Calculated properties

C15 Fe₂Y (Fd3̄m, No. 227) was studied in phonons alone in PBEsol, with the spins held in order, at 300 K (remark: relaxed again to a volume 9% smaller than its try's), where its electron-phonon resistivity ρe-ph at T = 300 K equals 26.31 uOhm cm and its phonon-limited electron MFP at 300 K equals 4.6 nm.